DFT results

When a sheet of HfTaV2S8 (P2/m) (1 layer) is calculated with PBEsol+DMFT, the largest paramagnetic-state d-shell local moment at long times is 1.161 μB, the max. d-shell μ_inst is 2.021 μB and the quasiparticle mass renormalisation is 2.086. When the B6 Cr1 Hf2 (10-10) surface (No. 191) (thickness t = 4.6 Å) is calculated with PBEsol+DMFT, the largest paramagnetic-state d-shell local moment at long times is 1.061 μB, the max. d-shell μ_inst is 2.122 μB and the quasiparticle mass renormalisation is 2.120. We ran PBEsol+DMFT on the As1 Nb1 Ni1 (100) surface (No. 62) (thickness t = 6.2 Å) and found that its largest paramagnetic-state d-shell local moment at long times is 0.223 μB, its max. d-shell μ_inst is 1.785 μB and its quasiparticle mass renormalisation is 1.224. We ran PBEsol+DMFT on a Fe atom occupying a Co lattice site (Fe_Co) (next to 4 Co and 8 Pt) in Co5 Pd2 Pt3 (No. 123) (x_Fe = 20%) and found that its largest paramagnetic-state d-shell local moment at long times is 2.562 μB and its max. d-shell μ_inst is 2.820 μB. When the Al2 Cu1 Ni1 (110) surface (No. 225) (thickness t = 4.1 Å) is calculated with PBEsol+DMFT, the largest paramagnetic-state d-shell local moment at long times is 0.037 μB, the max. d-shell μ_inst is 0.941 μB and the quasiparticle mass renormalisation is 1.110. We ran PBEsol+DMFT on K2 O6 Ru1 Ta1 (No. 225) (remark: not the ground state) and found that its largest paramagnetic-state d-shell local moment at long times is 2.226 μB and its max. d-shell μ_inst is 2.575 μB. We ran PBEsol+DMFT on the Fe2 Ni1 Pt3 (110) surface (No. 123) (thickness t = 5.7 Å) and found that its largest paramagnetic-state d-shell local moment at long times is 2.930 μB and its max. d-shell μ_inst is 3.051 μB. We ran PBEsol+DMFT on Ir1 Ni7 Pt4 (No. 164) and found that its largest paramagnetic-state d-shell local moment at long times is 0.477 μB and its max. d-shell μ_inst is 1.061 μB. When Hf2 Si2 Ti1 (No. 127) is calculated with PBEsol+DMFT, the largest paramagnetic-state d-shell local moment at long times is 0.336 μB, the max. d-shell μ_inst is 1.641 μB and the quasiparticle mass renormalisation is 1.163. When P substituting for S (next to 3 Ti) in TiMoS2Se2 (P3m1) (1 in 8) is calculated with PBEsol+DMFT, the largest paramagnetic-state d-shell local moment at long times is 0.000 μB and the max. d-shell μ_inst is 1.763 μB. We ran PBEsol+DMFT on the Mn8 N1 (111) surface (No. 225) (thickness t = 4.1 Å) and found that its largest paramagnetic-state d-shell local moment at long times is 1.113 μB, its max. d-shell μ_inst is 2.470 μB and its quasiparticle mass renormalisation is 2.382. When the Ni3 Sb2 Sn2 (010) surface (No. 8) (thickness t = 4.0 Å) is calculated with PBEsol+DMFT, the largest paramagnetic-state d-shell local moment at long times is 0.064 μB, the max. d-shell μ_inst is 0.971 μB and the quasiparticle mass renormalisation is 1.241. We ran PBEsol+DMFT on Ge substituting for C in MgLa2MnC (P4/mmm) (1 in 6) and found that its largest paramagnetic-state d-shell local moment at long times is 3.097 μB and its max. d-shell μ_inst is 3.351 μB. We ran PBEsol+DMFT on a Co atom occupying an In lattice site (Co_In) (site 1 of 2) in In1 Sb1 (No. 63) (x_Co = 8.33%) and found that its largest paramagnetic-state d-shell local moment at long times is 0.183 μB and its max. d-shell μ_inst is 1.345 μB. We ran PBEsol+DMFT on N substituting for O in NiTeO2 (R-3m) (1 in 16) and found that its largest paramagnetic-state d-shell local moment at long times is 1.851 μB and its max. d-shell μ_inst is 1.894 μB. We ran PBEsol+DMFT on Pd3 Pt2 (No. 139) and found that its largest paramagnetic-state d-shell local moment at long times is 0.103 μB and its max. d-shell μ_inst is 0.784 μB. We ran PBEsol+DMFT on a Sn atom occupying a Bi lattice site (Sn_Bi) (6-fold site) in Bi2 Mn1 Te4 (No. 2) (1/8 substitution) (remark: not the ground state) and found that its largest paramagnetic-state d-shell local moment at long times is 4.655 μB and its max. d-shell μ_inst is 4.695 μB. We ran PBEsol+DMFT on the Co6 Ga5 Hf1 (010) surface (No. 65) (thickness t = 6.1 Å) and found that its largest paramagnetic-state d-shell local moment at long times is 0.627 μB, its max. d-shell μ_inst is 1.528 μB and its quasiparticle mass renormalisation is 2.048. We ran PBEsol+DMFT on a Ti atom occupying a vanadium lattice site (Ti_V) in Ni3 O8 V2 (No. 64) (1/4 substitution) and found that its largest paramagnetic-state d-shell local moment at long times is 1.816 μB and its max. d-shell μ_inst is 1.873 μB. When Ge1 Ni1 Zr4 (No. 97) is calculated with PBEsol+DMFT, the largest paramagnetic-state d-shell local moment at long times is 0.070 μB, the max. d-shell μ_inst is 1.047 μB and the quasiparticle mass renormalisation is 1.044. We ran PBEsol+DMFT on the (110) surface of CoPt3 (P4/mmm) (3.8 Å film) and found that its largest paramagnetic-state d-shell local moment at long times is 1.879 μB and its max. d-shell μ_inst is 2.023 μB. When the Ge1 Mn3 Sc2 (10-10) surface (No. 194) (thickness t = 4.2 Å) is calculated with PBEsol+DMFT, the largest paramagnetic-state d-shell local moment at long times is 3.425 μB and the max. d-shell μ_inst is 3.578 μB. When MgV2O4 (Imma) is calculated with PBEsol+DMFT, the largest paramagnetic-state d-shell local moment at long times is 1.925 μB and the max. d-shell μ_inst is 2.142 μB. When the (11-20) surface of MnPtGe (P-6m2) (6.4 Å film) is calculated with PBEsol+DMFT, the largest paramagnetic-state d-shell local moment at long times is 3.931 μB and the max. d-shell μ_inst is 4.030 μB. We ran PBEsol+DMFT on In3 Mg2 Ni3 (No. 193) and found that its largest paramagnetic-state d-shell local moment at long times is 0.043 μB and its max. d-shell μ_inst is 0.904 μB. When Mo substituting for Sn in δ-AuSn (P63/mmc) (1 in 16) is calculated with PBEsol+DMFT, the largest paramagnetic-state d-shell local moment at long times is 3.440 μB and the max. d-shell μ_inst is 3.677 μB. We ran PBEsol+DMFT on a La atom occupying a Ti lattice site (La_Ti) (6-fold site) in alpha-Ti3C2Si (x_La = 16.7%) and found that its largest paramagnetic-state d-shell local moment at long times is 0.054 μB and its max. d-shell μ_inst is 1.540 μB. When the Fe2 Ni1 Se4 (110) surface (No. 12) (thickness t = 9.9 Å) is calculated with PBEsol+DMFT, the largest paramagnetic-state d-shell local moment at long times is 2.359 μB and the max. d-shell μ_inst is 2.707 μB. When FeCo2Pt (P4mm) is calculated with PBEsol+DMFT, the largest paramagnetic-state d-shell local moment at long times is 2.254 μB and the max. d-shell μ_inst is 2.629 μB. When Ta substituting for Hf (site 1 of 2) in Hf3FePt12 (P4/mmm) (1 in 6) is calculated with PBEsol+DMFT, the largest paramagnetic-state d-shell local moment at long times is 3.069 μB and the max. d-shell μ_inst is 3.166 μB. We ran PBEsol+DMFT on an I atom occupying a Se lattice site (I_Se) (next to 4 In) in In4 Mg1 Mn1 Se8 (No. 160) (1/16 substitution) (remark: not the ground state) and found that its largest paramagnetic-state d-shell local moment at long times is 4.444 μB and its max. d-shell μ_inst is 4.490 μB. When the Co1 Fe1 Ga1 Ti1 (110) surface (No. 216) (thickness t = 4.1 Å) is calculated with PBEsol+DMFT, the largest paramagnetic-state d-shell local moment at long times is 1.030 μB, the max. d-shell μ_inst is 1.992 μB and the quasiparticle mass renormalisation is 2.021.